First-principles data

1. Ag2ZnGeTe4 (#82), +3.6% shear, axes [100] and [001]: r2SCAN meta-GGA theoretical minimum direct band gap 0.369 eV
2. AgCuAl2Se4 (#82): HSE06 hybrid DFT theoretical minimum direct band gap 2.225 eV
3. SnPtS2TeSe (#12), uniaxial [010] strain of -1.2%: HSE06+D3(BJ) theoretical minimum direct band gap 1.412 eV
4. BaB2GeO6 (#148), uniaxial [0001] strain of +1.5%: GGA-PBEsol theoretical minimum direct band gap 4.641 eV
5. Ba4SbTe2Br (I4/mmm): HSE06 hybrid DFT theoretical minimum direct band gap 1.257 eV
6. BeZnSe2 (#122): r2SCAN meta-GGA theoretical minimum direct band gap 3.162 eV
7. HgZn3STe3 (#38): r2SCAN meta-GGA theoretical minimum direct band gap 0.501 eV
8. Ba2Se3 (#109): HISS+SOC theoretical minimum direct band gap 1.998 eV